DFT results

With binary-encounter-Bethe (BEB) theory on Hartree-Fock orbitals with an ωB97M-V threshold, we obtain for gaseous Ni(EtCp) (name: (ethylcyclopentadienyl)nickel) (remark: not checked against measurements; Hartree-Fock's electronic state may differ from DFT's) a σ_ion (total, electron impact, 8 eV) of 0.380 Å², a σ_ion (total, electron impact, 10 eV) of 1.27 Å², a σ_ion (total, electron impact, 12 eV) of 2.11 Å², a σ_ion (total, electron impact, 15 eV) of 3.71 Å², a σ_ion (total, electron impact, 20 eV) of 7.20 Å² and a σ_ion (total, electron impact, 30 eV) of 12.6 Å². Calculations on an antipolar Pbca ZrO₂ (100) slab in vacuum (6 cation layers) (orientation given for a 10.1 × 5.3 × 5.1 Å bulk cell, each surface carrying 2 adsorbed NH₃ per 27 Å²) with HSE06 on r2SCAN+rVV10 geometries (remark: not checked against measurements) yield a surface formation energy (mean of both faces, relative to the crystal and free NH3 at 0 K) of 0.58 J/m², an energy measured from the monoclinic (P21/c) bulk and a reservoir of free NH₃ at 0 K of 217.1 meV per cation, a relative energy of the parent bulk polymorph, referenced to bulk monoclinic P21/c of 55.1 meV per cation and a total-energy change on adsorption per NH₃ added to the pristine slab (negative if stabilizing) of -0.977 eV. With r2SCAN meta-GGA, we obtain for the fcc Ir(111) / δ-Ni2Si(010) junction (stacking from bottom to top, 11:2 coincidence cell, strain ≤ 2%, close-packed rows rotated by 1° from one crystal to the next) (remark: an idealized interface) an interface plane spacing, Ir (lower) / Ni₂Si (upper) of 2.11 angstrom, a nearest-neighbor Ir-Si separation between the lower Ir and the upper Ni₂Si of 2.39 angstrom and a nearest-neighbor Ir-Ni separation between the lower Ir and the upper Ni₂Si of 2.43 angstrom. With ωB97X-D3(BJ), we obtain for gaseous MoH(O)(acac)2(OH) (acac: acetylacetonate) a permanent electric dipole moment (μ) of 5.21 D. With rev-vdW-DF2, we obtain for N₂ at an selenium site in freestanding monolayer 2H-WSe₂ (remark: the same atoms are lower as another defect; a lower bound, as the guest's own compounds aren't counted; not checked against measurements) a formation energy of the neutral defect under W-rich conditions, with μ_N referenced to N₂ gas of 2.25 eV and a formation energy of the neutral defect under Se-rich conditions, with μ_N referenced to N₂ gas of 2.99 eV. Calculations on the OH* adlayer on HfSi(210) (Si termination, b < c < a) (simulation cell of 1.07 nm² in the surface plane) with optB88-vdW//rev-vdW-DF2 (remark: not checked against measurements) yield an adlayer formation energy per adsorbate at 0.9/nm², with gaseous H₂O and H₂ as reference states of -1.38 eV, an adlayer formation energy per adsorbate at 3.7/nm², with gaseous H₂O and H₂ as reference states of -1.35 eV, an adlayer formation energy per adsorbate at 7.5/nm², with gaseous H₂O and H₂ as reference states of -1.21 eV and an adlayer formation energy per adsorbate at 9.4/nm², with gaseous H₂O and H₂ as reference states of -1.12 eV. Calculations on the reaction O-H* + MoOF4 → O-MoOF3* + HF on amorphous SiO₂ surface bearing 4.1 OH groups per nm² (surface cell area 1.45 nm², p = 10 Pa) with transition-state theory on r2SCAN+rVV10 (remark: this method missed its lab check on sticking probabilities; one patch of a glass that a learned potential made; the slab has a lower form) yield an Arrhenius parameter Ea for the rate constant from the adsorbed state at 250 °C of 0.35 eV, a base-10 logarithm of the Arrhenius A factor for reaction from the adsorbed precursor state in s⁻¹ at 250 °C of 12.5, a log10 k_fwd (k_fwd in s⁻¹, adsorbed reactant) at 250 °C of 9.1, a log10(k_−1/s⁻¹) for the reverse step at 250 °C of 11.3 and a log10 of the reactive sticking coefficient at 250 °C of 0.0. With vdW-DF2, we obtain for ZnEt2 adsorbed on bare RuAl(110) (molecularly adsorbed at 1.00 per nm²) (remark: the same calculation in r2SCAN+rVV10 missed its lab check; at best metastable, as a reacted form is lower in r2SCAN+rVV10) a binding energy to the surface (negative if bound) of -0.69 eV. Calculations on gaseous PBr2⁺ (singlet, cation of: phosphorus dibromide) with ωB97X-D3(BJ) yield a zero-point energy EZP of 0.074 eV. With r2SCAN+rVV10//rev-vdW-DF2, we obtain for the CH₃CH(CH)NC(CH₃)N + O → CH₃CH(C)NC(CH₃)N + OH reaction with all species adsorbed on Co(0001) (remark: the same calculation in rev-vdW-DF2 missed its lab check) an activation energy Ea (reference: reactants adsorbed separately) of 1.33 eV. With r2SCAN+SOC, we obtain for HfRuGe (P-62m) (at the r2SCAN equilibrium geometry) a product of bulk resistivity and electron mean free path for current along a, with constant mean free path of 56.6 ×10⁻¹⁶ Ω m², a c-axis ρ₀λ figure of merit in the constant-mean-free-path approximation of 7.13 ×10⁻¹⁶ Ω m² and a ρλ product (constant mean free path, from the direction-averaged conductivity) of 17.1 ×10⁻¹⁶ Ω m². Calculations on the reaction Si-O + NH3 → Si-NH2 + H-O of one molecule with one Si-O bond in amorphous SiO_x (x = 1.75) in a supercell of composition Si₄₀O₇₀ (in the product structure for one 1.63 Å bond of the attacked SiO4 unit, selected for low transition-state energy, the leaving O bridging 2 Si at an angle of 140°) with r2SCAN+rVV10 (remark: the glass is a bond-switching model) yield a QTAIM charge of the attacked Si center of 3.23 e, a Bader effective charge of the departing O atom of -1.46 e, a Bader charge on the N atom of the molecule of -1.66 e and a Bader effective charge of the H atom that undergoes transfer of 0.66 e. With LAK on r2SCAN geometries, we obtain for a Ga atom (bonded to 4 O at 1.78 to 1.97 Å) in amorphous InGaZnO4 of low density (4.75 g/cm³) (defect-free, quenched sample 1) (remark: such values missed their lab check; a learned potential made the glass) a gallium-71 quadrupolar coupling C_Q of 27.3 MHz. Calculations on a periodic (100) heterostructure of rutile-structured TiO₂ and SnO₂ (1 and 1 cation planes in turn, stress-free, space group Cmm2) with DD-PBE0 on r2SCAN+rVV10 geometries (remark: not checked against measurements) yield a theoretical E_gap of 3.62 eV. With rev-vdW-DF2//r2SCAN+rVV10, we obtain for the reaction butanal → butanal* (bound by its C and its O) on Cu2O(100) with 5.6 bridging OH per nm² (a model of copper's native oxide) (1.43 nm² cell) (remark: not checked against measurements) a final-state energy with products adsorbed, relative to reactants at infinite separation of -0.73 eV. Calculations on Ti on Si's site in TiSi2 (Cmcm) (the 4c Si site whose nearest neighbor is Si at 2.38 Å) with PBEsol + defect scattering theory (remark: not checked against measurements) yield an orientationally averaged specific residual resistivity (dilute limit) of 39.1 μΩ cm per at.%.